First-principles data

We ran vdW-DF on WRu3O8 (space group Immm) (remark: doubtful: it includes the strain energy of another functional's geometry) and found that its E_f is -1.5 eV atom⁻¹. When Sc3SeTe2 (space group Immm) is calculated with rMS-RPBEl, the E_f is -1.3 eV atom⁻¹. We ran PBEsol on Al2CTe (space group I-42d) and found that its E_f is -0.2 eV atom⁻¹. We ran TM on MgCd5S2Te4 (space group P3m1) and found that its E_f is -0.5 eV atom⁻¹. We ran RPA@r2SCAN on HgIn2Te3Se (space group Cm) and found that its E_f is -0.4 eV atom⁻¹. When NaBaAgSnTe4 (space group I-4) is calculated with r2SCAN, the E_f is -0.9 eV atom⁻¹. We ran r2SCAN on GaAlNAs (space group P2221) and found that its E_f is -0.5 eV atom⁻¹. When Rb2TeCl6 (space group I4/m) is calculated with rev-vdW-DF2 (remark: doubtful: it includes the strain energy of another functional's geometry), the E_f is -1.5 eV atom⁻¹. In the lab, Rb2TeCl6 (Fm-3m) shows a formation enthalpy of -1237 kJ/mol, or -1.425 eV/atom (single crystal, 298 K). We ran PBEsol+D3(BJ) on ordered ZnS0.6Te0.4 (space group C2) (remark: doubtful: it includes the strain energy of another functional's geometry) and found that its E_f is -0.6 eV atom⁻¹. When Mo2Ru (space group P-3m1) is calculated with TPSS (remark: doubtful: it includes the strain energy of another functional's geometry), the E_f is 0.2 eV atom⁻¹. When Nb2Ir3 (space group Immm) is calculated with MACE-MPA-0 (machine-learned potential), the E_f is -0.5 eV atom⁻¹. When Li6YLuSb4 (space group C2/m) is calculated with HSE06, the E_f is -0.9 eV atom⁻¹. When TeSe3O8 (space group C2) is calculated with MS-B86bl, the E_f is -0.6 eV atom⁻¹. We ran PET-MAD-S 1.6 (machine-learned potential) on Hf4InPC2 (space group P-6m2) and found that its E_f is -1.1 eV atom⁻¹. When V3P (space group Pm-3n) is calculated with r2SCAN+SOC, the E_f is -0.7 eV atom⁻¹. When TaAu2 (space group I4/mmm) is calculated with RPA@PBEsol (remark: doubtful: it includes the strain energy of another functional's geometry), the E_f is 0.0 eV atom⁻¹. When LuSeF (space group P63/mmc) is calculated with r2SCAN, the E_f is -3.0 eV atom⁻¹. When Cu2In2STe3 (space group C2) is calculated with PBEsol, the E_f is -0.3 eV atom⁻¹. We ran r2SCAN on IrCu3Ag2 (space group P-3m1) and found that its E_f is 0.1 eV atom⁻¹. We ran r2SCAN+SOC on BaCaZn2Sn2 (space group P-3m1) and found that its E_f is -0.6 eV atom⁻¹. When ordered Pt3Te1.5Se0.5 (space group R3) is calculated with MS1, the E_f is -0.2 eV atom⁻¹. When NaBeAs (space group P63/mmc) is calculated with r2SCAN, the E_f is -0.5 eV atom⁻¹. We ran PET-OMAD-S (machine-learned potential) on Zn4Hf4Bi3Sb (space group I4mm) and found that its E_f is -0.2 eV atom⁻¹. When Na2HgSiS2Se2 (space group Fmm2) is calculated with r2SCAN, the E_f is -0.8 eV atom⁻¹.